DFT results

Calculations on BaPd2SnS4 in I-42m with r²SCAN yield a small-sphere absorption in water over the 400–700 nm range of 16 μm²/μm³ and a small-sphere absorption in water over the 700–1350 nm range of 8.8 μm²/μm³.

With HSE06, we obtain for NbFeP in P21/m a calculated band gap of 0.00 eV.

With r²SCAN+rVV10, we obtain for monoclinic HgAgRbCl4 in P21/m, no. 11 an average Rb Bader charge of 0.88 e, an average Ag Bader charge of 0.59 e, an average Hg Bader charge of 0.86 e and an average Cl Bader charge of -0.58 e.

Calculations on orthorhombic UTlCs2Cl6 in Pmmn, no. 59 with r²SCAN+U yield a per-atom electron population of the occupied U(5f) states of 3.2, a barycentre of the filled part of the U 5f band referenced to the valence band edge Ev of -0.09 eV, a per-atom electron population of the occupied Cl(3p) states of 5.5 and a barycentre of the filled part of the Cl 3p band referenced to the valence band edge Ev of -4.12 eV.

With r²SCAN, we obtain for orthorhombic Ca2GeN in Cmcm, no. 63 a reflectance at a wavelength of 450 nm of 36 %, a reflectance at a wavelength of 550 nm of 49 %, a reflectance at a wavelength of 633 nm of 50 % and a reflectance at a wavelength of 650 nm of 50 %.

With r²SCAN, we obtain for NaEu(SeO4)2 in P-1 a calculated band gap of 0.49 eV.

Calculations on tetragonal Au2PbCl8 in I422, no. 97 with r²SCAN+rVV10 shifted to the HSE06 gap yield a long-wavelength refractive index of 2.18, an ε_inf of 4.76, a 589 nm refractive index of 2.36, a double refraction at long wavelengths of 0.188, a Δn at 589 nm of 0.237 and a direct absorption onset at α = 1 μm⁻¹ of 2.58 eV.

With r²SCAN, we obtain for monoclinic AlAgSeS in Cc, no. 9 a single-crystal elastic constant C44 of 24.4 GPa, a single-crystal elastic constant C55 of 23.8 GPa, a single-crystal elastic constant C66 of 14.5 GPa, a single-crystal elastic constant C15 of -4.8 GPa, a single-crystal elastic constant C25 of 0.9 GPa and a single-crystal elastic constant C35 of -2.9 GPa.

Calculations on Mg2Au9Zn3 in C222 with r²SCAN yield a density of electronic states at εF of 0.27 per eV per atom.

Calculations on trigonal Sn6AuPt2 in P-31m, no. 162 with r²SCAN yield a nearest-neighbour bond length d(Pt–Sn) of 2.67 angstrom and a nearest-neighbour bond length d(Au–Sn) of 2.80 angstrom.

Calculations on trigonal TcKCsF6 in P-31c, no. 163 with r²SCAN yield a magnetization M of 0.33 Bohr magnetons per atom.

Calculations on triclinic ordered KSbTe0.5Se1.5 in P1, no. 1 with r²SCAN+rVV10 yield an energy above the hull (EAH) of 18 meV atom⁻¹, a crystal binding energy relative to isolated atoms of 3.00 eV atom⁻¹, a mass density of 4.18 g/cc and a formation energy per atom including spin-orbit coupling of -0.740 eV atom⁻¹.

With r²SCAN, we obtain for cubic SnZnZr6 in Pm-3, no. 200 a heat of formation of -0.25 eV atom⁻¹.

With r²SCAN, we obtain for hexagonal Rh6ScAs4 in P-6m2, no. 187 an average Sc Bader charge of 1.68 e, an average Rh Bader charge of -0.24 e and an average As Bader charge of -0.06 e.

With r²SCAN, we obtain for orthorhombic GaRh2Sr2 in Immm, no. 71 an atomic volume of 22.9 A^3/atom.

Calculations on monoclinic Co2Fe5 in C2/m, no. 12 with r²SCAN yield an incompressibility of 192 GPa.

With r²SCAN shifted to the HSE06 gap, we obtain for trigonal Rh2AcO6 in P-31m, no. 162 a n⊥c (λ = 589 nm) of 1.76 and a c-axis refractive index at 589 nm of 2.42.

With r²SCAN+rVV10, we obtain for triclinic CoPr6Br10 in P-1, no. 2 a hole eff. mass (13° from [01−1]) of 2.5 m0, a hole eff. mass (14° from [1−1−1]) of 4.5 m0 and a hole eff. mass (19° from [111]) of 8.8 m0.

With r²SCAN, we obtain for La2ZrPd9 in P4/mmm a color coordinate L* of 80, a CIELAB a* (+ red, − green) of -3, a CIELAB b* of 4 and a chroma C* of 5.

Calculations on perovskite ZrBaS3 in Pnma, no. 62 with r²SCAN+rVV10 yield an incompressibility of 78 GPa.

With HSE06, we obtain for triclinic Mn2Ni3Li5O10 in P-1, no. 2 a calculated lowest direct bandgap of 1.67 eV.

With r²SCAN, we obtain for YPd3Al2 in P63/mmc a mean Y Bader volume of 14.9 Å3, a mean Pd Bader volume of 23.8 Å3 and a mean Al Bader volume of 8.4 Å3.

With r²SCAN, we obtain for monoclinic Sn4IrRh3 in Pm, no. 6 a density of electronic states at εF of 0.39 per eV per atom.

Calculations on rhombohedral VAl2GaO6 in R3, no. 146 with r²SCAN+U shifted to the HSE06 gap yield a direct absorption onset at α = 1 μm⁻¹ of 3.42 eV, a calculated energy difference ΔE (absorption onset minus band gap) of 0.09 eV, a direct absorption onset at α = 10 μm⁻¹ of 5.66 eV, a direct optical absorption coefficient α at λ = 589 nm of 0.00 per μm and a theoretical maximum power conversion efficiency of a 0.5 μm thick solar cell from direct absorption of 0.9 %.

Calculations on Cs2KGaCl6 in Fm-3m with r²SCAN yield a band gap Eg neglecting spin-orbit coupling (r2SCAN) of 4.09 eV.

Calculations on orthorhombic Cs2CO3 in Pnma, no. 62 with r²SCAN + spin-orbit coupling yield an energy separation of the spin-split valence bands of 0.00 meV, a spin-splitting coefficient αVB of 0.00 eV Å, an energy separation of the spin-split conduction bands of 0.00 meV and a k-linear conduction-band spin-splitting coefficient of 0.00 eV Å.

Calculations on monoclinic PtNiP in P21/m, no. 11 with r²SCAN yield a nearest-neighbour bond length d(Ni–P) of 2.22 angstrom and a nearest-neighbour bond length d(Pt–P) of 2.36 angstrom.

Calculations on triclinic PuAuBi2O8 in P-1, no. 2 with r²SCAN+U yield an energy above the hull (EAH) of 79 meV atom⁻¹ and a mass density of 9.21 g/cc.

Calculations on monoclinic TaZrTe4 in C2/m, no. 12 with r²SCAN+rVV10 yield a color coordinate L* of 62, a CIELAB a* (+ red, − green) of 7, a CIELAB b* of 3 and a chroma C* of 8.

Calculations on triclinic PuZn2AgO6 in P1, no. 1 with r²SCAN+U yield a magnitude of the spin contribution to the silver magnetic moment in the presence of SOC of 0.39 Bohr magnetons, a magnitude of the spin contribution to the plutonium magnetic moment in the presence of SOC of 1.74 Bohr magnetons and a magnitude of the spin contribution to the oxygen magnetic moment in the presence of SOC of 0.11 Bohr magnetons.

With r²SCAN+rVV10, we obtain for VP2S6 in P1 a single-crystal elastic constant C11 of 87.0 GPa, a single-crystal elastic constant C12 of 25.4 GPa, a single-crystal elastic constant C13 of 3.2 GPa, a single-crystal elastic constant C22 of 89.0 GPa, a single-crystal elastic constant C23 of 2.7 GPa and a single-crystal elastic constant C33 of 30.8 GPa.

Calculations on Cs3Cd2Cl7 in I4/mmm with r²SCAN + spin-orbit coupling yield an energy separation of the spin-split valence bands of 0.00 meV, a spin-splitting coefficient αVB of 0.00 eV Å, an energy separation of the spin-split conduction bands of 0.00 meV and a k-linear conduction-band spin-splitting coefficient of 0.00 eV Å.